NbWMo2 [Immm], (100) surface, 9.5 Å film / DFT-PBEsol / electron work function 4.11 eV
V2Ni13 [P-1], (100) slab, d_slab = 8.5 Å / DFT (LDA) / electron work function 4.85 eV
MnFe2Ni3 [P4/nmm], (100) surface, 3.5 Å film / DFT-PBEsol / electron work function 4.62 eV
DyMoB4 [Pbam], (010) slab, d_slab = 5.8 Å / DFT-PBEsol / electron work function 4.18 eV
VSn2, (0001) slab, ≈7 Å thick, Sn → Al substitution at the outermost Sn sites / DFT-PBEsol (remark: doubtful) / electron work function 4.16 eV
PtAg5, (10-10) film, about 13 Å thick ({11-20} on the underlying hexagonal axes) / DFT-r2SCAN / electron work function 4.25 eV
Ti2NbSn [Ama2], (110) surface, 8.5 Å film / DFT-r2SCAN / electron work function 3.84 eV
CaScSe2, (100) slab, ≈8-Å-thick layer, film plane {110} in the underlying cubic frame, outermost Ca exchanged for Ba / DFT-PBEsol / electron work function 2.41 eV
IrO2 [P42/mnm], (100) slab, d_slab = 11.2 Å / DFT-r2SCAN (remark: doubtful: the cells may differ in a second way, such as a distortion that only some of them made, so their differences needn't come from the stated change) / electron work function 6.20 eV
Sc5GeS4 [I4/m], (100) slab, d_slab = 8.2 Å / DFT-PBEsol / electron work function 3.20 eV
EuNiGe3 [I4mm], (100) slab, d_slab = 4.3 Å / DFT-PBEsol / electron work function 4.22 eV
Au8In [C2/m], (100) slab, d_slab = 4.3 Å / DFT-r2SCAN / electron work function 5.06 eV
YbZnSn, (11-20) slab, ≈9 Å thick, Sn → Pb substitution at the outermost Sn sites / BEEF-vdW / electron work function 3.92 eV
BaCo6As4 [I4/mmm], (101) surface, 7.4 Å film / DFT-PBEsol / electron work function 4.42 eV
LaIrIn2 [Cmcm], (010) slab, d_slab = 10.2 Å / DFT-r2SCAN / electron work function 3.16 eV
Hf2CuSi4 [Cmcm], (001) slab, d_slab = 9.1 Å / DFT-PBEsol / electron work function 4.46 eV
SrZn3 [C2/m], (100) slab, d_slab = 6.1 Å / DFT-PBEsol / electron work function 2.68 eV
PdSn, (110) film, about 10 Å thick, with Si for the outermost Sn / rev-vdW-DF2 / electron work function 4.54 eV
Y5Bi4S [I4/m], (001) surface, 6.1 Å film / DFT-HSE06 / electron work function 3.53 eV
SbSeCl, N substituting for Se (NSe) in a sheet, 1-in-10 replacement / DFT-r2SCAN / electron work function 6.23 eV
Cu8Ge [I4/mmm], (100) slab, d_slab = 11.4 Å / DFT-PBEsol / electron work function 4.49 eV
Ta5Rh4Pd [P4/mmm], (101) slab, d_slab = 8.4 Å / DFT-PBEsol / electron work function 4.22 eV
Mg6Si2N [Fm-3m], (111) slab, d_slab = 4.9 Å / DFT-HSE06 / electron work function 3.47 eV
FeGe2, (100) slab, ≈9 Å thick, Ge → Sn substitution at the outermost Ge sites / DFT-HSE06 (remark: doubtful) / electron work function 4.33 eV
Sr2Cu [I4/mmm], (101) surface, 11.0 Å film / DFT-HSE06 / electron work function 2.60 eV
BaCa2Mg [P4mm], (110) slab, d_slab = 5.8 Å / optPBE-vdW / electron work function 2.78 eV
BaCa2Zn2Ga2 [R-3m], (11-20) slab, d_slab = 11.4 Å / DFT-PBEsol / electron work function 3.22 eV
Ti5Te4 [I4/m], (110) surface, 21.4 Å film / r2SCAN+SOC / electron work function 3.76 eV
Ta2MnFe [P4/mmm], (110) slab, d_slab = 8.6 Å / MGGAC / electron work function 4.80 eV
ReOF2 [C2/m], atomically thin sheet, thickness 1 layer / DFT-r2SCAN (remark: doubtful) / electron work function 7.16 eV
CaLa4Ag5 [P4/mmm], (110) slab, d_slab = 10.5 Å / BLYP / electron work function 1.77 eV
Ru5AuGa6 [Immm], (001) slab, d_slab = 19.1 Å / optB86b-vdW / electron work function 4.96 eV